DFT results

When nitrogen replacing oxygen (1-fold site) in MoPO5 in P4/n, no. 85 (10% N substitution) is calculated with DFT (PBEsol), the calculated widest gap near the Fermi level is 1.398 eV and the calculated gap between filled and empty levels is 0.192 eV.